Computed values

| Compound | Space group | experiment | Theory | Remark | Result |
|---|---|---|---|---|---|
| tetragonal CdCaTe<sub>2</sub> | P4/mmm | - | LDA | - | Debye temperature Θ<sub>D</sub> from the average sound velocity 214.4 K |
| ilmenite-type ZnTiO<sub>3</sub> | - | band gap 3.1 eV | HSE06 | - | calculated E<sub>g</sub> (direct) 4.799 eV |
| trigonal RbGaSbH | P3m1 | - | SevenNet-0+D3(BJ) (machine-learned potential) | - | cell volume per atom 26.5 Å^3/atom |
| SrCa3Ag6Ga2 | R3m | - | r2SCAN+SOC | - | cell volume per atom 21.9 Å^3/atom |
| V2NiCu | P4/mmm | - | PBEsol | - | Debye temperature Θ<sub>D</sub> from the average sound velocity 440.6 K |
| tetragonal In<sub>4</sub>AlSb<sub>5</sub> | I-4m2 | - | PET-OMat-S (machine-learned potential) | without LO-TO splitting | highest Γ-point phonon frequency 291 cm-1 |
| LaCu | Pnma | - | PBEsol | without LO-TO splitting | highest Γ-point phonon frequency 162 cm-1 |
| hexagonal TiWAl | P6<sub>3</sub>/mmc | - | PBEsol | - | ab-plane ρ × λ 12.45 10⁻¹⁶ Ω m²; ρ<sub>0λ</sub> along c 18.34 10⁻¹⁶ Ω m²; Voigt-Reuss-Hill Poisson ratio ν<sub>VRH</sub> 0.323; polycrystalline P-wave velocity 5.507 km/s; v<sub>t</sub> (polycrystal) 2.817 km/s; Debye temperature Θ<sub>D</sub> from the average sound velocity 378.5 K |
| tetragonal HfTi<sub>4</sub>MoN<sub>6</sub> | P4/mmm | - | r²SCAN | - | density of electronic states g(E) within roughly 0.4 eV on either side of the Fermi level 0.473 states/eV per atom |
| cubic LiYPtSn | F-43m | - | rMS-RPBEl | - | cell volume per atom 18.8 Å^3/atom |
| rhombohedral InGaSSe | R3m | - | r2SCAN+D4 | - | hole effective mass (harmonic mean over directions) 0.372 m_e |
| triclinic Sc<sub>4</sub>LaBi<sub>3</sub>O<sub>12</sub> | P1 | - | r²SCAN | doubtful | electron band mass 0.77 m_e |